amorphous In-Ga-O with In:Ga = 2:1, O atom (bonded to 4 In at 2.13 to 2.23 Å), no defects, quench #8 by r2SCAN with semicore states (remark: such values missed their lab check; a learned potential made the glass) -> quadrupole coupling C_Q of ¹⁷O -1.55 MHz
the reaction Al(hfac)* → Al* + hfac* on Al/Cu-terminated θ-CuAl2(101), hfac: hexafluoroacetylacetonate by harmonic transition-state theory on rev-vdW-DF2 (remark: this method missed its lab check on barriers; a much lower path may exist) -> log10 of the forward rate constant in s⁻¹ (200 °C) 0.2, log10 of the forward rate constant in s⁻¹ (300 °C) 2.6, log10 of the forward rate constant in s⁻¹ (400 °C) 4.3
SiBCN glass (H atomic fraction 8%, model stoichiometry Si28B24N54C8H10), reaction Si-N + CH3OH → Si-OCH3 + H-N of one molecule with one Si-N bond, product structure, from one representative bond of length 1.78 Å between the attacked Si (bound to 4 N) and the departing N (bound to 3 Si, at 111° and 122° to the bond) by r2SCAN+rVV10 (remark: the glass is a bond-switching model) -> distance from the attacked Si to the leaving N 3.15 Å, distance from the attacked Si to the molecule's O 1.69 Å, distance from the molecule's O to the transferred H 2.39 Å, distance from the leaving N to the transferred H 1.01 Å
H loss from SiHI2* to give SiI2* and H* on the Si-terminated (110) facet of Mo3Si already carrying 5.9 O adatoms per nm², A = 1.35 nm² by harmonic transition-state theory on rev-vdW-DF2 (remark: this method missed its lab check on clean surfaces' barriers; the layer rearranges into a higher form than its reference, and a lower one may exist) -> log10 of the forward rate constant in s⁻¹ (200 °C) 2.7, log10 of the forward rate constant in s⁻¹ (300 °C) 4.5, log10 of the forward rate constant in s⁻¹ (400 °C) 5.8
non-crystalline In–Ga–Zn oxide with [In]:[Ga]:[Zn] = 5:1:6, O atom (bonded to 1 In, 1 Ga and 1 Zn; 3.32 Å from the defect) at interstitial H (charge -1; as H on metal; nearest metals Zn at 1.6 Å, In at 2.6 Å, Zn at 2.7 Å, Ga at 3.1 Å and Zn at 3.1 Å) by r²SCAN (remark: not checked against measurements; a learned potential made the glass; usually not the lowest form at this charge; includes a lasting rearrangement of the glass; without the cell's charged background, about 0.2 eV higher per unit of positive charge; with the core hole its sign may differ) -> initial-state O 1s binding-energy shift (relative to its element's mean in the defect-free film) -0.07 eV, initial-state O 1s binding-energy shift (relative to the same atom without the defect) 0.21 eV
clean Ru(0001), band of the C-C stretch of CH bonded to two C and Ru (the 3rd highest in wavenumber of 4 such; one mode per cell) at the reacting site after the step RuCp2 → C10H9Ru* + H* (RuCp2 dissociates at a C-H bond of a ring), simulation cell of 1.0 nm² by rev-vdW-DF2 (remark: such values missed their lab check in r2SCAN+rVV10; the product may have lower forms) -> harmonic wavenumber 1099 cm-1
GaN, chromium-for-gallium substitution (Cr_Ga), charge -1, spin 2, about C3v symmetry, nucleus: N with 3 Ga at 1.92 Å and 1 Cr at 2.02 Å, 2.02 Å from the atom with the most spin by HSE -> net p spin on the atom (in its PAW sphere) -0.018 electrons
wurtzite ZnO in P63mc, Ga on Zn's site next to N on O's site, charge +1, spin 1/2, about Cs symmetry, nucleus: O with 4 Zn at 1.94 to 2.03 Å, 3.16 Å from the atom with the most spin by HSE -> principal ¹⁷O hyperfine value (smallest in size) -0.66 MHz, principal ¹⁷O hyperfine value (middle in size) -0.70 MHz, principal ¹⁷O hyperfine value (largest in size) -27.6 MHz, core-polarization part of the isotropic ¹⁷O hyperfine coupling 7.68 MHz